optB88-vdW//rev-vdW-DF2 predicts that the reaction Al(dmap)Cl* → Al(dmap)* + Cl* on Al-terminated Ni2Al3(10-11) (dmap: 1-dimethylamino-2-propoxide) (remark: the same calculation in rev-vdW-DF2 missed its lab check; an earlier saddle may be higher) has an activation barrier from the adsorbed reactant of 0.44 eV. HSE06-D3(BJ)//r²SCAN+rVV10 gives the etch step (*Ge)GeF3 + H2O(g) → *GeH + GeF3(OH)(g) (H2O breaking the last Ge-Ge back bond; once the site has reacted with 2 F2) on (2×1) Ge(100) with one fluorine atom chemisorbed on each atom of the surface dimers (computational cell spanning 1.28 nm² in the surface plane) (remark: its k-points omit Γ, so the gap may be too wide; other bonds change too; the saddle covers only a later part of the step) a calculated gap of the thin slab with its surface states (at the transition state) of 1.81 eV. LC-ωPBE predicts that a threefold-coordinated Ge with a dangling bond, bonded to two Ge and one Si, near the interface of SiO2 on strain-relaxed Si0.25Ge0.75(001) (0.5 Å into the Si0.25Ge0.75 from interface 2, total charge 0, reaction: Ge• + NH3 → Ge-NH2 + H) (remark: one path at one site in one model; the bonds that change differ from those named; the released atom ends up bonded, not free; an end point may not be fully relaxed; not checked against measurements) has an energy of the transition state relative to the neutral dangling bond alone and NH3 in the gas of 1.22 eV and an energy of the final state relative to the neutral dangling bond alone and NH3 in the gas of 0.48 eV. DFT-PBEsol predicts that the B step (close-packed, with a triangular microfacet) on the (111) surface of Pt (Fm-3m) (unreconstructed, one layer high, from the vicinal (331) surface with terraces 5.6 Å wide, for the Pt atom with 7 neighbours within 3.32 Å) has an outward displacement from the bulk site (normal to the vicinal surface) of -0.17 Å, a mean change in its bond lengths from the bulk of -2.7 % and a centre of its occupied d states (relative to the Fermi level) of -2.68 eV. rev-vdW-DF2//r²SCAN+rVV10 gives the reaction Mg (adatom) + Ga (top layer) → Mg (top layer) + Ga (adatom) (incorporation of an adatom) on clean GaAs(110) surface (cell cross-section 1.35 nm² parallel to the surface) (remark: not checked against measurements) an incorporation energy (negative if favourable) of -0.37 eV. DFT-HSE06 gives B on Si's site next to Sn on Si's site in α-quartz SiO2 (P3221) (in its lowest form at each charge) (remark: the supercell may bias an open shell's anisotropy; not checked against measurements) a transition level above the valence band top at a hydrostatic volume change of -1.5% (0/-1) of 1.957 eV, a transition level above the valence band top at a hydrostatic volume change of +1.5% (0/-1) of 1.958 eV, a transition level above the valence band top at -2% biaxial strain in the (001) plane (0/-1) of 2.022 eV, a transition level above the valence band top at +2% biaxial strain in the (001) plane (0/-1) of 1.883 eV, a transition level above the valence band top at -1% strain under uniaxial stress along [100] in the most favourable orientation (0/-1) of 1.969 eV and a transition level above the valence band top at +1% strain under uniaxial stress along [100] in the most favourable orientation (0/-1) of 1.936 eV. HISS gives interstitial H in amorphous In-Mg oxide (In:Mg = 5:1) (145-atom sample no. 3) (remark: a learned potential made the glass; not checked against measurements) a transition level below conduction band (+1/-1, between each charge's most stable site, counting only the hydride at -1) of -1.02 eV and a transition level below conduction band (+1/-1, between each charge's most stable site) of -0.82 eV. r²SCAN+rVV10 predicts that SiH2(NHtBu)2 adsorbed on bare rutile TiO2(110) (coverage 0.65 per nm², reacted: its Si on 1 O, rearranged, and in the adsorbate 1 Si-H bond opened and 1 N-H bond formed) (remark: not checked against measurements; electrons probably enter the slab's conduction band, so it's sensitive to the cell and method; depends on the slab's thickness; other products may be lower) has a reactive adsorption energy from the gas (negative if exothermic) of -2.64 eV. RPBE//r²SCAN+rVV10 gives the etch step (*Si)2(*SiCl)Si• + PF5(g) → (*Si)2(*SiCl)SiF + PF4(g) (the dangling bond taking F from PF5) on (2×1) Si(100) with one chlorine atom chemisorbed on each atom of the surface dimers (computational cell spanning 1.18 nm² in the surface plane) (remark: not checked against measurements) an adsorption energy before reaction (negative if bound) of 0.11 eV, a reaction energy (from the separated reactants to the separated products) of -0.39 eV, a reaction energy (from the separated reactants to the adsorbed products, before desorption) of -0.31 eV and a desorption energy of the gaseous product of -0.08 eV. DFT-r2SCAN gives a Ga atom (bonded to 5 O; 3.71 Å from the defect) at an O vacancy (charge +2; the missing O was bonded to 1 In and 2 Ga; nearest metals Ga at 1.9 Å, Ga at 2.1 Å, In at 2.4 Å, In at 3.4 Å and In at 3.6 Å) in amorphous In-Ga oxide (In:Ga = 1:1) (remark: such values missed their lab check; a learned potential made the glass) a quadrupole coupling C_Q of ⁷¹Ga of -16.3 MHz and a field-gradient asymmetry η of 0.53. rev-vdW-DF2//r²SCAN+rVV10 predicts that the etch step *NH2 + *NH → *N + NH3(g) (NH3 forming from NH2 and a neighbouring NH; once the site has reacted with 3 HF) on clean (100) surface of TiN (simulation cell with a 1.16 nm² cross-section parallel to the surface) (remark: not checked against measurements; other bonds change too; the initial surface may have a lower form; the reference surface relaxed to a lower form) has a reaction energy (to the separated products, at the best site found) of 0.45 eV. DFT-r2SCAN gives an O atom (neighbours Ga at 1.84 Å (which has 3 O), Ga at 1.84 Å (4 O), Ga at 1.92 Å (5 O); 3.07 Å from the defect) at an O vacancy (charge +1; the missing O was bonded to 2 Ga and 1 Zn; nearest metals Ga at 1.6 Å, Ga at 2.0 Å, Zn at 2.4 Å, Zn at 3.1 Å and Zn at 3.2 Å) in amorphous gallium-zinc oxide (1:1 Ga:Zn) (remark: not checked against measurements; a learned potential made the glass; this form is never the stable one in HSE06) an isotropic ¹⁷O hyperfine coupling of -45.8 MHz, a principal ¹⁷O hyperfine value (smallest in size) of -33.2 MHz, a principal ¹⁷O hyperfine value (middle in size) of -33.9 MHz and a principal ¹⁷O hyperfine value (largest in size) of -70.3 MHz. a mean-field microkinetic model on rev-vdW-DF2 (worse than guessing on published processes) predicts that thermal ALD of ZrAl3 on Al-terminated D023-ZrAl3(110) from ZrF4, then AlH3(N(CH3)3) (doses: 10 Pa for 2 s then 100 Pa for 10 s, with 5 s purges) (remark: this model missed its lab check; some by-products' volatility is assumed; the cycles deposit an excess of the co-reactant's metal, with solid AlF3 favoured; the co-reactant alone keeps depositing its own metal; growth may be false, as a reactant would probably just condense) has a net Al growth per cycle (100 °C) of 11000 atoms/nm² and a net Zr growth per cycle (100 °C) of 0.00 atoms/nm². HSE06 on r²SCAN+rVV10 geometries gives non-polar orthorhombic (Pbcn) ZrO2 with Y on 6.25% of the cation sites and Cl on 3.12% of the anion sites (stress-free, one quasi-random Zr30Y2O62Cl2 cell) (remark: not checked against measurements) an energy relative to the polar Pca21 phase of 18.3 meV per formula unit. transition-state theory on RPBE//r²SCAN+rVV10 gives the reaction O-ZnEt* + H2O → O-Zn(OH)* + C2H6 (co-reactant's ligand exchange; following O-H* + ZnEt2 → O-ZnEt* + C2H6; the grafted Zn is bonded to one O and one OH of the surface) on hydroxylated rutile SnO2(110) with terminal OH at 4.7 nm⁻² and bridging OH at 4.7 nm⁻² (cell cross-section 1.29 nm² parallel to the surface) (remark: r2SCAN+rVV10 missed its lab check on barriers; a lower path may exist; sensitive to the slab's thickness) a log10 of the rate constant of crossing the barrier in s⁻¹ (from the adsorbed state, 300 °C) of 3.7 and a log10 of the rate constant of crossing the barrier in s⁻¹ (from the adsorbed state, 400 °C) of 5.0. LC-ωPBE-D3(BJ)/SMD//B3LYP-D4 gives the aqueous cleavage of the Si-C bond of Si(OH)3-CH2F (a cluster model of a low-k film, as made or after a plasma) by water (3 further explicit waters, in pure water, associative path) (remark: this method missed its lab check) a Gibbs energy of the reactant complex relative to the separated reactants (25 °C) of 10.7 kJ/mol, a Gibbs energy of the intermediate relative to the separated reactants (adduct, 25 °C) of 86.6 kJ/mol, a Gibbs energy of the second transition state relative to the separated reactants (Si-C breaks and 2 H transfers, 25 °C) of 188.8 kJ/mol and a Gibbs energy of the product complex relative to the separated reactants (25 °C) of -90.5 kJ/mol.